Simulation summary

compound	space group	theory	atomic volume [Å^3/atom]
SrCu$_2$O$_2$	I4$_1$/amd	r2SCAN+D4	14